Calculated properties

compound & case & method & remark & result \\
\hline
bare Cu(111) & reaction RuCpEt(CO)2 → Ru(C5H5)Et(CO)* + CO* (RuCpEt(CO)2 = dicarbonyl(cyclopentadienyl)(ethyl)ruthenium) at a full inhibitor layer of aniline (bound by aniline → C6H6N* + ½ H2; 5.4 per nm²), less one molecule per cell,, 1.48 nm² cell & rev-vdW-DF2//r²SCAN+rVV10 & not checked against measurements; a lower path may exist; a surface atom is drawn up, over an unknown barrier; from a constrained structure, not a true saddle; the inhibitors move aside, over an unknown barrier & apparent activation energy relative to the separated reactants 3.04 eV; activation barrier from the adsorbed state 3.55 eV; ΔETS = ETS(with inhibitor) − ETS(without inhibitor), best site on each surface 3.21 eV \\
amorphous HfO2 film surface with an areal OH density of 6.7/nm² & reaction HfCl4 → HfCl4* (between the inhibitors) at a full inhibitor layer of pinacolborane (bound by HBpin + H* → BC6H12O2* + H2; 3.3 per nm²), less one molecule per cell,, supercell area of 1.19 nm² & optB88-vdW//r²SCAN+rVV10 & not checked against measurements; one patch of a glass that a learned potential made; the top may be a constrained point on the way into the layer & apparent activation energy relative to the separated reactants -0.62 eV; activation barrier from the adsorbed state 0.17 eV \\